## corundum-type indium sulphide
r2SCAN+rVV10 results
ρ: 4.91 g/cm^3
energy relative to competing phases: 9 meV atom⁻¹
cohesive energy: 3.67 eV atom⁻¹
experiment: In2S3 (I41/amd): density 4.63 g/cm³, cohesive energy 3.45 eV per atom (heats of formation)